Calculations on a sheet of W2S3Se (P2/m) (4 layers) with rev-vdW-DF2 yield a calculated lowest direct band-gap energy E_dir of 1.470 eV.

Calculations on a (010) slab of Sc2TiSiO7 (Cm) (film thickness 8.7 Å) with DFT (PBE) yield a calculated lowest direct band-gap energy E_dir of 3.898 eV.

With PBE0@PBE, we obtain for a (110) film of gallium phosphide (thickness ≈ 10 Å) a calculated lowest direct band-gap energy E_dir of 3.026 eV.

Calculations on the (001) surface of pyrite-type RuS2 (Pa-3) (8.4 Å film) with r2SCAN meta-GGA yield a calculated lowest direct band-gap energy E_dir of 1.101 eV. As measured, bulk RuS2 (Pa-3) has a smallest direct gap of 1.85 eV.

Calculations on a sheet of ordered WSe1.5S0.5 (Cm) (1-layer slab) with HSE06@PBE yield a calculated lowest direct band-gap energy E_dir of 2.119 eV.

Calculations on a (110) slab of cubic zinc sulfide (film thickness 5.7 Å) with PBEsol+D3 yield a calculated lowest direct band-gap energy E_dir of 2.462 eV. In the lab, bulk ZnS (sphalerite, F-43m) shows a band gap of 3.6 eV.

With DFT-LDA, we obtain for a (0001) slab of hexagonal diamond tin (P6_3/mmc) (7.6-Å-thick slab passivated with hydrogen) a calculated lowest direct band-gap energy E_dir of 0.174 eV. When bulk Sn (α (gray tin), Fd-3m) is measured, the band gap is 0.0 eV (zero-gap).

With B3LYP, we obtain for a (010) slab of wolframite-type scandium tantalate (film thickness 5.7 Å) a calculated lowest direct band-gap energy E_dir of 6.001 eV.